DFT results

| formula | symmetry | system | theory | volume [Å³ per atom] |
|---|---|---|---|---|
| GeHf$_{2}$Ru$_{2}$Si | P-6m2 | m/n superlattice, m = 2, n = 2 | HSE | 16.2 |
| Ba-La-Co compound BaLa$_{2}$Co | R3m | - | HISS | 38.1 |